Task: estimate the ωB97M-V//PBE0-D3(BJ) result for gaseous FeF (remark: a ground state's spin is unsure).
Answer: energy of the broken-symmetry quartet relative to the sextet 2.1 kJ/mol

Task: estimate the ωB97M-V/SMD//B3LYP-D4 result for the fourth transition state in the aqueous cleavage of the Si-O bond of Si(NHSiH3)(OSiH3)(OH)-OSiH3 (a cluster model of silicon oxynitride) by acid hydrolysis with H3O⁺ (3 further explicit waters, etchant at 1 mol/L, associative path; at this point: Si-O breaks).
Answer: Wiberg bond index of the Si–O bond to the leaving group 0.16, IAO charge on the central Si atom 1.88 e and leaving-oxygen IAO charge -0.86 e

Task: estimate the r²SCAN+rVV10 result for the reaction Si-O + HF → Si-F + H-O of one molecule with one Si-O bond in a-Al2SiO5 (post-reaction structure for a 1.63 Å scissile bond chosen as representative, where the attacked silicon had 4 O ligands and the leaving oxygen bound 2 Si at 170° to the bond) (remark: a learned potential made the glass; other bonds change too).
Answer: net Bader charge of the silicon atom under attack 3.26 e, Bader effective charge of the departing O atom -1.55 e, net Bader charge on the reacting molecule's F -0.87 e and partial charge (Bader) on the transferred H 0.69 e

Task: estimate the r²SCAN+rVV10 result for AlN (wurtzite), Be content 16.7% and Ti content 16.7% of cation sites (zero pressure, one Al32Be8Ti8N48 SQS).
Answer: mean Z* of Al normal to the c axis 2.64 e, average Born effective charge of Al, ∥ c 2.82 e, mean Z* of Be normal to the c axis 1.86 e, average Born effective charge of Be, ∥ c 1.93 e, mean Z* of Ti normal to the c axis 3.47 e and average Born effective charge of Ti, ∥ c 3.99 e